DFT results

At the r²SCAN+D3(BJ)-ATM level, a (0 0 1)-oriented surface of Zn2NI (space group Pnma, orthorhombic) (slab thickness = 11.8 Å) shows an electron affinity of 4.00 eV.

At the HSEsol level, SnZn2Mg3 (space group P4/mmm, tetragonal) (remark: doubtful) shows a DOS within ~0.4 eV of EF of 0.275 states/eV per atom.